[r²SCAN] CuPtSi (space group Pnma): occupation n_5d per Pt atom = 9.0, centre of gravity of the occupied Pt 5d states with respect to the Fermi energy = -4.78 eV, occupation n_3d per Cu atom = 9.7, centre of gravity of the occupied Cu 3d states with respect to the Fermi energy = -3.00 eV, occupation n_3p per Si atom = 3.0, centre of gravity of the occupied Si 3p states with respect to the Fermi energy = -4.76 eV